4H-silicon carbide (space group P6_3mc), Pt_Si defect, 4H polytype, charge +1, spin 1/2, on the hexagonal site of Si, about Cs symmetry, nucleus: Si with 4 C at 1.87 to 1.90 Å, 3.14 Å from the atom with the most spin by DD-PBE0 on HSE06 geometries => net spin on the atom (in its Voronoi cell) 0.016 electrons
near-interface Si dangling bond backed by three O, SiO2 on Si0.5Ge0.5(001) strained to Si, 3.6 Å into the amorphous SiO2 from interface 2, total charge 0, reaction: Si• + H2S → Si-SH + H by HISS + transition-state theory with a kT/h prefactor (remark: one path at one site in one model; not checked against measurements) => log10 of the zero-point-corrected reverse rate per second (at 125 °C) 10.6, log10 of the zero-point-corrected reverse rate per second (at 400 °C) 11.8
bare InAs(110) surface, reaction Sb (adatom) + As (top layer) → Sb (top layer) + As (adatom) (an adatom's exchange into the top layer), surface cell area 1.57 nm² by transition-state theory on rev-vdW-DF2//r²SCAN+rVV10 (remark: not checked against measurements) => log10 of the rate constant of crossing the barrier in s⁻¹ (400 °C) 7.4, log10 of the rate constant of crossing the barrier in s⁻¹ (550 °C) 8.3, log10 of the rate constant of crossing the barrier in s⁻¹ (700 °C) 9.0
a-SiO2 with 4.1 F/nm², ligand transfer F* + AlCl3 → Cl* + AlFCl2, which hands Cl to a top Si atom (originally bonded to 3 O and 1 F), surface unit cell of 1.45 nm² by RPBE//r²SCAN+rVV10 (remark: r2SCAN+rVV10 missed its lab check on barriers; a higher saddle may lie on the way; one patch of a glass that a learned potential made; the surface is metastable, as it has a lower form) => activation barrier (from the adsorbed state) 0.78 eV, transition-state energy (relative to the separated reactants) 0.81 eV, reverse barrier (from the adsorbed products) 0.55 eV, overall barrier (largest rise from any state to a later one, desorption included) 0.81 eV
monoclinic HfO2(001)/amorphous SiO2 stack, O atom (bonded to 2 Si at 1.67 to 1.71 Å and 1 Hf at 2.79 Å; 5.0 Å from the defect's centre; 1.1 Å into the amorphous SiO2 from the interface) at an O vacancy (charge +2; 2.5 Å into the monoclinic HfO2 from the interface) in a stack by PBEsol ΔSCF on HSE06 geometries (remark: atoms' shifts narrowly missed their lab check; one small model of the interface; includes this model's interface dipole) => core-level O 1s binding-energy shift (relative to the mean line inside the monoclinic HfO2 without the defect) 2.07 eV, initial-state part of the O 1s shift (relative to the mean line inside the monoclinic HfO2 without the defect) 1.05 eV, final-state (screening) part of the O 1s shift (relative to the mean line inside the monoclinic HfO2 without the defect) 1.02 eV
amorphous multicomponent oxide with In, Ga and Zn cations in a mole ratio of 1:4:1, Ga atom (bonded to 4 O; 3.76 Å from the defect) at interstitial H (charge -1; as a hydroxyl; nearest metals Ga at 2.4 Å, Zn at 2.5 Å, Ga at 2.8 Å, In at 2.8 Å and Zn at 3.0 Å) by r²SCAN (remark: not checked against measurements; a learned potential made the glass; metals trap two of the electrons, and in HSE06 such forms are almost never as stable as charge +1; without the cell's charged background, about 0.2 eV higher per unit of positive charge; with the core hole its sign may differ) => initial-state Ga 1s binding-energy shift (relative to its element's mean in the defect-free film) 0.06 eV, initial-state Ga 1s binding-energy shift (relative to the same atom without the defect) 0.10 eV
SiI2OC(CH3)(CHC(CH3)(O)) adsorbed on Co/Si-terminated CoSi2(110) by RPBE//rev-vdW-DF2 (remark: the same calculation in rev-vdW-DF2 missed its lab check) => formation energy (against CH4(g), H2O(g), SiH4(g), HI(g) and H2(g)) 4.21 eV
lone N ad-atom on Ni(100) by RPBE (remark: not checked against measurements) => adsorption energy from the free atom (negative if bound) -5.639 eV